First-principles data

Calculations on the (100) surface of Ba21Bi8Br18 (Fm-3m) with r²SCAN yield a surface energy of 0.2 J/m^2.

With r2SCAN+rVV10, we obtain for monoclinic In₂WO₇ (C2/c) a calculated energy band gap of 2.4 eV.